{"formula": "TaSSe", "case": "arsenic on the sulfur site in a sheet, on 1 of 12 sublattice sites", "xc": "DFT-r2SCAN", "remark": "doubtful", "workfunction [eV]": 5.8}
{"formula": "Al3Ga4Ag", "sg": "C2/m, No. 12", "case": "(010) surface, film 4.3 angstroms in thickness", "xc": "r2SCAN+SOC", "workfunction [eV]": 4.5}
{"formula": "Sr3MgIn2", "case": "(110) film, about 9 Å thick, with Sn for the outermost In", "xc": "SOGGA", "workfunction [eV]": 3.1}
{"formula": "Ir4Ru5", "sg": "I4/mmm, No. 139", "case": "(100) surface, film 16.1 angstroms in thickness", "xc": "DFT-PBEsol", "workfunction [eV]": 4.7}
{"formula": "CoSb2O3Br2", "case": "Pb substituting for Sb in a sheet, 25% Pb", "xc": "rev-vdW-DF2", "remark": "not the ground state; doubtful", "workfunction [eV]": 5.7}
{"formula": "Co", "sg": "P6/mmm, No. 191", "case": "(0001) surface, film 3.2 angstroms in thickness", "xc": "DFT-PBEsol", "workfunction [eV]": 4.2, "experimental value": "Co (P63/mmc): work function 5.2 eV (single crystal, (0001) face, angle-resolved photoemission)"}
{"formula": "pyrite-type PtO2", "case": "(001) surface, film 7.4 angstroms in thickness", "xc": "DFT-PBEsol", "workfunction [eV]": 6.5}
{"formula": "Nb4HfN5", "sg": "I4/m, No. 87", "case": "(100) surface, film 7.0 angstroms in thickness", "xc": "EV93", "workfunction [eV]": 2.6}
{"formula": "Ta5Nb4Ru", "sg": "P4/mmm", "case": "(101) surface, 9.5 Å film", "xc": "DFT-r2SCAN", "workfunction [eV]": 3.5}
{"formula": "NiSr2Ge", "sg": "R3m, No. 160", "case": "(11-20) surface, film 4.2 angstroms in thickness", "xc": "DFT-PBEsol", "workfunction [eV]": 2.9}
{"formula": "GaRu4Ti5", "sg": "P4/mmm, No. 123", "case": "(110) surface, film 6.5 angstroms in thickness", "xc": "DFT (LDA)", "workfunction [eV]": 4.5}
{"formula": "CoTiAs", "sg": "Pnma, No. 62", "case": "(010) surface, film 5.5 angstroms in thickness", "xc": "DFT (LDA)", "workfunction [eV]": 4.4}